DFT results

ZrO2(101) [P42/nmc] grown on MgCl2(0001) [P-3m1] was studied in r2SCAN+rVV10, where its interface separation energy equals 0.339 J m-2, its smallest cross-interface atomic separation equals 3.20 Å and its interface dipole potential step ΔV equals 0.660 eV. Li3PO4(100) [Pnma] grown on Cu3AsS4(110) [Pmn21] was studied in r2SCAN+rVV10, where its interface separation energy equals 0.297 J m-2, its smallest cross-interface atomic separation equals 2.17 Å and its interface dipole potential step ΔV equals -0.590 eV. The (001) surface plane of Ta4CuNa3O12 (P42/nmc) was studied in DFT-r2SCAN, where its E_surf equals 1.9 J m-2. Within r2SCAN+rVV10, P63/mmc Ti(10-11) on R-3 CaSnO3(01-12) is found to have a smallest cross-interface atomic separation of 1.94 Å and an interface dipole potential step ΔV of 1.06 eV. Within HSE06 with r2SCAN's spin-orbit shift, a bilayer with BiTeCl on top of CdPSe3 is found to have a calculated E_g(CdPSe3) of 2.37 eV and a calculated E_g(BiTeCl) of 1.54 eV. Within HSE06 + SOC, the Ga0.625Al0.375N/Ga0.875In0.125N heterojunction grown on Ga0.625Al0.375N(0001) is found to have a CBM of Ga0.875In0.125N relative to Ga0.625Al0.375N of -0.811 eV, a calculated E_g(Ga0.625Al0.375N) of 4.03 eV and a calculated E_g(Ga0.875In0.125N) of 2.73 eV. NbP(103) [I41md] on InF3(10-14) [R-3c], lattice match 2 was studied in r2SCAN+rVV10 with HSE06 band edges (remark: this method failed a lab check: a barrier's change between two metals on one substrate), where its E_c − E_F at the interface equals 0.899 eV and its E_F − E_v at the interface equals 5.54 eV. the PbTiO3/CaSn0.5Hf0.5O3 heterojunction grown on NdScO3(001) was studied in a dielectric-dependent hybrid + SOC, where its VBM of PbTiO3 relative to CaSn0.5Hf0.5O3 equals 1.76 eV, its calculated E_g(PbTiO3) equals 2.33 eV and its calculated E_g(CaSn0.5Hf0.5O3) equals 6.69 eV. HfSiS(001) [P4/nmm] on LiCl(100) [Fm-3m] was studied in r2SCAN+rVV10 with HSE06 band edges (remark: this method failed a lab check: a barrier's change between two metals on one substrate), where its E_c − E_F at the interface equals 4.11 eV and its E_F − E_v at the interface equals 3.78 eV. I4/mmm Ca4As2O(001) on R-3m MgCN2(01-12) was studied in r2SCAN+rVV10 with HSE06 band edges, where its VBM of Ca4As2O relative to MgCN2 equals 2.66 eV and its CBM of Ca4As2O relative to MgCN2 equals -0.510 eV. In0.75Ga0.25As/In0.25Al0.75As0.875Sb0.125 on AlAs0.25Sb0.75(001) was studied in HSE06 + SOC, where its CBM of In0.25Al0.75As0.875Sb0.125 relative to In0.75Ga0.25As equals 0.920 eV, its VBM of In0.75Ga0.25As relative to In0.25Al0.75As0.875Sb0.125 equals 0.105 eV, its calculated E_g(In0.75Ga0.25As) equals 0.319 eV and its calculated E_g(In0.25Al0.75As0.875Sb0.125) equals 1.34 eV. Fm-3m LiI(100) on P4/nmm BaZrN2(001) was studied in r2SCAN+rVV10 with HSE06 band edges, where its VBM of LiI relative to BaZrN2 equals 0.204 eV and its CBM of LiI relative to BaZrN2 equals 3.18 eV. α-quartz SiO2 was studied in DFT-r2SCAN, where its net magnetic moment μ equals 0.0 Bohr magnetons per atom. Co2FeAl(100) [Fm-3m] on MgAl2O4(100) [Fd-3m], lattice match 2 was studied in r2SCAN+rVV10 with HSE06 band edges (remark: this method failed a lab check: a barrier's change between two metals on one substrate), where its E_c − E_F at the interface equals 4.11 eV and its E_F − E_v at the interface equals 3.16 eV. Ga5La5SrSiO18 (P3) was studied in DFT-HSE06, where its calculated E_gap with SO coupling equals 5.34 eV. the In0.4375Al0.3125Ga0.25As/GaSb0.9375As0.0625 heterojunction grown on InP(001) was studied in HSE06 + SOC, where its CBM of GaSb0.9375As0.0625 relative to In0.4375Al0.3125Ga0.25As equals 0.557 eV, its VBM of In0.4375Al0.3125Ga0.25As relative to GaSb0.9375As0.0625 equals -0.962 eV, its calculated E_g(In0.4375Al0.3125Ga0.25As) equals 1.09 eV and its calculated E_g(GaSb0.9375As0.0625) equals 0.688 eV. Within r2SCAN+rVV10 with HSE06 band edges, the LiF(100) [Fm-3m]/WS2(0001) [P63/mmc] heterojunction, lattice match 2 is found to have a VBM of LiF relative to WS2 of -3.91 eV and a CBM of LiF relative to WS2 of 6.43 eV. Within r2SCAN+rVV10 with HSE06 band edges, the YScO3(100) [Pnma]/Cu3NbS4(110) [P-43m] heterojunction is found to have a VBM of YScO3 relative to Cu3NbS4 of -1.52 eV and a CBM of YScO3 relative to Cu3NbS4 of 2.20 eV. Within DFT-r2SCAN, InSc3O (P63/mmc) is found to have a largest atom-resolved magnetic moment of 0.24 μ_B, a magnetic polarization J of 0.20 T, an absolute spin polarisation at the Fermi level of 26 % and an E(lowest non-FM order) − E(FM) of 12 meV per magnetic atom. Fm-3m Ag(100) on P4mm BaTiO3(100) was studied in r2SCAN+rVV10 (remark: this method failed a lab check: work of separation), where its interface separation energy equals 1.14 J m-2. Within DFT-PBEsol, IrNb2B2 (Cmmm) is found to have an enthalpy of formation of -0.7 eV/atom. Within r2SCAN with hybrid band edges, the 4H-SiC/a-Ba0.7Al0.3O1.15 interface (remark: a learned potential made the glass; this method failed a lab check: barrier for electrons) is found to have a CBM of Ba0.7Al0.3O1.15 relative to 4H-SiC of 0.167 eV. Within r2SCAN+rVV10 with HSE06 band edges, the KBr(110) [Fm-3m]/YPtSb(110) [F-43m] heterojunction, lattice match 2 is found to have a VBM of KBr relative to YPtSb of -4.50 eV and a CBM of KBr relative to YPtSb of 0.370 eV. Ge/Si0.96875Sn0.03125 on Ge(110) was studied in HSE06 + SOC, where its CBM of Si0.96875Sn0.03125 relative to Ge equals -0.419 eV, its VBM of Ge relative to Si0.96875Sn0.03125 equals 0.503 eV, its calculated E_g(Ge) equals 0.716 eV and its calculated E_g(Si0.96875Sn0.03125) equals 0.800 eV.